With HSE06 hybrid DFT, we obtain for F_O in amorphous In-Ga-Zn-O (In:Ga:Zn = 2:1:3) (on a fourfold O site with Zn (1.94, 1.97 Å) and In (2.12, 2.27 Å) neighbors in the pristine host, Fermi energy at the conduction band edge, with respect to ½F2 and ½O2) (remark: a learned potential made the glass; not checked against measurements; one site in one model) a formation energy (charge +1) of -0.93 eV. Calculations on interstitial O in a-InGaZnO4 cooled at a rate of 270 K ps⁻¹ (at a site where it rests at charge 0 as a peroxide ion, with O bonded to Ga at 1.95 Å, Zn at 2.02 Å, and O bonded to Zn at 1.95 Å, In at 2.15 Å, Fermi level at the conduction band minimum, against ½O2) with HISS (remark: a learned potential made the glass; not checked against measurements, and a related check on crystals missed; one site in one model) yield a formation energy (charge 0) of 0.51 eV and a formation energy (charge -2) of -2.26 eV.